Calculated properties

4H-SiC, scandium–arsenic defect pair (Sc_Si–As_Si), 4H polytype, charge +1, spin 1/2, on the hexagonal site of Si and the quasi-cubic site of Si, about Cs symmetry, nucleus: Si with 4 C at 1.86 to 1.88 Å, 1.86 Å from the atom with the most spin, mean of 2 alike | DFT-HSE06 | net spin on the atom (in its Voronoi cell) 0.001 electrons | net s spin on the atom (in its PAW sphere) -0.003 electrons | net p spin on the atom (in its PAW sphere) -0.007 electrons | net d spin on the atom (in its PAW sphere) 0.009 electrons